Calculated properties

With PBEsol on r²SCAN+rVV10 geometries, we obtain for an orthorhombic (Pca2_1) Hf0.5Zr0.5O2(001) ferroelectric capacitor with Mo(110) electrodes at zero bias (8 cation planes thick, ordered alloy, bcc Mo strained to fit the film, abrupt single-domain model, polarization counted from cubic fluorite, with 1 O removed for each outermost cation at its top interface) (remark: not checked against measurements) an average electron barrier of the two contacts, poled up minus poled down of -0.45 eV and an energy of the up-polarized state relative to the down-polarized state of 0.25 J m⁻².
Calculations on a shorted capacitor of polar (Pca21) Hf0.5Zr0.5O2 (111) between Ru(0001) electrodes (6 cation planes thick, ordered alloy, hcp Ru strained to fit the film, abrupt single-domain model, polarization counted from cubic fluorite, with 1/2 F added for each outermost cation at its top interface) with TASK on r²SCAN+rVV10 geometries (remark: not checked against measurements) yield an average electron barrier of the two contacts, poled up minus poled down of 0.17 eV.